Computed values

## CeLiSeTe (R3m)
r2SCAN+rVV10 results
formation energy: -1.70 eV/atom

## Fe2NbO24P6V3 (P1)
r2SCAN+U results
formation energy: -2.49 eV/atom

## potassium lead uranium sulfide (K2Pb2US6) (C2/m)
r2SCAN+rVV10 results
formation energy: -1.20 eV/atom

## chromium silicide (Cr5Si3) (I4/mcm)
DFT (r2SCAN) results
formation energy: -0.19 eV/atom
experiment: formation enthalpy -211.4 kJ/mol (tetragonal)

## rubidium calcium fluoride (Rb3Ca2F7) (I4/mmm)
DFT (r2SCAN) results
formation energy: -3.58 eV/atom

## C9H11NO4S (P2_1)
r2SCAN+rVV10 results
formation energy: -0.33 eV/atom

## potassium sodium cadmium telluride (KNaCdTe2) (I-4m2)
r2SCAN+rVV10 results
formation energy: -0.92 eV/atom

## Cu2MnCl6 (P21/c)
r2SCAN+U results
formation energy: -0.97 eV/atom

## Co-Zn compound CoZn6 (Cmmm)
DFT (r2SCAN) results
formation energy: -0.01 eV/atom

## W-Mo-Co compound WMoCo (Fddd)
DFT (r2SCAN) results
formation energy: 0.11 eV/atom

## RbPBr3 (P-1)
r2SCAN+rVV10 results
formation energy: -0.96 eV/atom

## Sc-Al compound Sc3Al (Immm)
DFT (r2SCAN) results
formation energy: -0.25 eV/atom